Computed values

crystal, space group, theory, result
tetragonal ordered CdSn0.5Ge0.5N2, I-4, r2SCAN, density 6.86 g/cm3; energy above the lowest-energy combination of other phases 75 meV/atom; cohesive energy 3.54 eV atom⁻¹
tetragonal Mn3Ge, I4mm, r2SCAN, density 7.16 g/cm3; energy above the lowest-energy combination of other phases 27 meV/atom; density of states at the Fermi level 0.50 per eV per atom